DFT results

1. HfCrAl6 (space group P4/mmm, #123): r2SCAN meta-GGA ε1 at 633 nm 0.82, imaginary part of the dielectric function at 633 nm 27
2. LaRhPt (space group P-6m2, #187): r2SCAN meta-GGA resistivity × MFP, worst axis 87.9 ×10⁻¹⁶ Ω m²